With PET-OMat-S (machine-learned potential), we obtain for LaLuS2 (P4/mmm) a mixing enthalpy with respect to Fm-3m LaS and Fm-3m LuS of 96.62 meV atom⁻¹.